Crystal & Symmetry & System & Method & Remark & Result \\
\hline
beta-Si3N4 & P63/m, hexagonal & P_Si-H_i associate, charge -2, atom: N with 1 H at 1.02 Å and 2 Si at 1.69 Å, 1.0 Å from the defect & r2SCAN & - & N Bader charge q (ground state) -2.05 e; N Bader charge variation ΔQ with respect to the perfect lattice 0.26 e \\
wurtzite Al0.75Sc0.25N containing 25 at.% gallium relative to total cations & - & relaxed lattice parameters and positions (zero stress), one Al24Sc12Ga12N48 SQS, no configurational averaging & HSE06 & - & piezoelectrically stiffened longitudinal sound velocity along the c axis 8.57 km s⁻¹ \\
amorphous InGaZnO4 & - & In atom (bonded to 5 O; 2.69 Å from the defect) at interstitial H (charge +1; as a hydroxyl; nearest metals Ga at 2.5 Å, In at 2.7 Å, In at 2.8 Å, Ga at 3.1 Å and In at 3.1 Å) & r2SCAN & such values missed their lab check, which had only other elements; a learned potential made the glass & ¹¹⁵In NMR quadrupolar coupling parameter C_Q -149 MHz; asymmetry parameter η of the electric field gradient tensor 0.85 \\
the reaction cyclo[C(CCH)CHCHCHCH]* → cyclo[C(CCH)CCHCHCH]* + H* on Al/Co-terminated CoAl(110) & - & - & harmonic transition-state theory on RPBE//rev-vdW-DF2 & - & base-10 logarithm of the forward reaction rate constant in s⁻¹ at 200 °C 8.6; base-10 logarithm of the forward reaction rate constant in s⁻¹ at 300 °C 9.5; base-10 logarithm of the forward reaction rate constant in s⁻¹ at 400 °C 10.1; 300 °C reverse rate constant per site at unit coverages, log10(k/s⁻¹) 7.4 \\
Xe + Hf system (two neutral atoms in free space) & - & spin-polarized (unrestricted), lowest state found & scalar-relativistic r²SCAN & - & number of spin-up minus spin-down electrons with the atoms 0.4 Å apart 2; number of spin-up minus spin-down electrons with the atoms 0.5 Å apart 2; number of spin-up minus spin-down electrons with the atoms 0.6 Å apart 0.00; number of spin-up minus spin-down electrons with the atoms 0.7 Å apart 0.00; number of spin-up minus spin-down electrons with the atoms 0.8 Å apart 0.00; number of spin-up minus spin-down electrons with the atoms 0.9 Å apart 0.00 \\
a free-standing (011) film of 8 cation layers cut from polar orthorhombic (Pca21) ZrO2 & - & polar axis c, 1×2 cell, with 1 × (OH⁻ added on the positive face and H⁺ added on the negative face) per 76 Å² cell & PBEsol on r²SCAN+rVV10 geometries & not checked against measurements & E(parent bulk) − E(monoclinic P21/c bulk) 52.3 meV per cation \\
a free-standing (111) film of 2 cation layers cut from polar orthorhombic (Pca21) Hf0.5Zr0.5O2 & - & polar axis c, Hf and Zr in alternate planes, with 1 × (OH⁻ added on the positive face and H⁺ added on the negative face) per 45 Å² cell & r²SCAN+rVV10 & the same calculation in HSE06 missed its lab check; sensitive to the arrangement of H; the k-mesh can miss a band edge & bulk-based ionization potential (IP) of the positive polar face 6.97 eV; ionization energy from the bulk VBM at the negative polar surface 6.57 eV \\
the first intermediate in the aqueous cleavage of the Si-O bond of Si(OSiH3)2Cl-OSiH3 (a cluster model of SiO2) by water & - & 3 further explicit waters, in pure water, associative path; at this point: adduct & ωB97M-V/SMD//B3LYP-D4 & - & Wiberg bond index (WBI) for the Si-O bond to the departing group 0.73; IAO partial charge of the central Si 1.80 e; net atomic charge of the leaving O from IAO population analysis -1.01 e \\
the reaction Rh(acac)2* → Rh(CH3C(O)CHC(CH2)O)(acac)* + H* on Rh(111) & - & acac: acetylacetonate & optB88-vdW//rev-vdW-DF2 & the same calculation in rev-vdW-DF2 missed its lab check & reaction barrier measured from the adsorbed reactant 0.47 eV \\
V_O defect in the interface region of a-Al2O3 on a-InGa3Zn2O8 & - & z = 3.0 Å into a-Al2O3 (z = 0 at interface 1), bonding neighbors: 3 Al & HSE06 & one site in one model; shallow levels aren't counted; a nearby site is lower; a lower state of another sort isn't counted; a lower structure may be missing & most stable charge state over the full E_F range of the a-InGa3Zn2O8 bandgap 2 e \\
clean Pt(111) surface after uptake of 3.7 Cl atoms/nm² & - & reaction Cl(g) → Cl(surface), surface area of 0.80 nm² per cell & r²SCAN+rVV10 & this method missed its lab check; r2SCAN+rVV10's magnetism here may be an artefact & mean energy of reaction for building up this coverage from zero -2.92 eV \\
amorphous In-Ga-Zn oxide (In:Ga:Zn = 1:3:6) & - & Zn atom (bonded to 4 O at 1.90 to 2.17 Å), defect-free, quenched sample 1 & r²SCAN with semicore states & such values missed their lab check; a learned potential made the glass & ⁶⁷Zn C_Q 28.7 MHz \\
MoSi2 & I4/mmm & stacking fault on (110), with a shift of 1/4[1-11], under 3% compressive strain along the plane's normal, counting the work against that constant stress & RPBE on r²SCAN geometries & the same calculation in r2SCAN missed its lab check & fault energy per unit area 149 mJ/m² \\
single Ru atom on free-standing monolayer 1H-MoTe2 with one Te of the top layer substituted by O & - & - & r²SCAN+rVV10 & this method missed its lab check & E_bind at the most favourable binding site, free-atom reference, positive when bound 4.22 eV; transition-state energy relative to the isolated atom, for passage through the sheet -2.47 eV; energy at the most stable site relative to bulk Ru 2.45 eV; energy relative to bulk Ru at the transition state for passing through 4.21 eV; energy of the lowest-energy site referenced to the adatom on the pristine sheet -1.52 eV; E_TS for penetration vs. adatom on the pristine sheet 0.23 eV \\
rutile TiO2 with 1 Ti replaced by Al and 1 by V in a supercell of 16 formula units & - & most stable configuration found, fully relaxed cell, monoclinic Cm, parent rutile axes with a ≤ b, monodomain, constant strain, T = 0 K & PBEsol & the same calculation in r2SCAN+rVV10 missed its lab check; the cell is polar, so this may be a frozen ferroelectric's response; undoped rutile TiO2 comes out much too soft & minimum eigenvalue of the total (electronic + ionic) dielectric tensor 139; middle eigenvalue of ε_static 219; largest principal component of the total (electronic + ionic) static dielectric tensor 301 \\
the aqueous cleavage of the Sn-O bond of Sn(OH)3-OZn(OH)(H2O)2 (a cluster model of an oxide of In, Ga, Zn or Sn, such as IGZO or ITO) by HF & - & 3 further explicit waters, etchant at 1 mol/L, a path on which the metal first binds the new group & ωB97M-V/SMD//B3LYP-D4 & this method missed its lab check; includes the metal's uptake of water; the metal may hold too few waters; forms with a further bridge, which can be much lower, were left out & electronic energy change from the isolated reactants to the product complex -153.9 kJ mol⁻¹ \\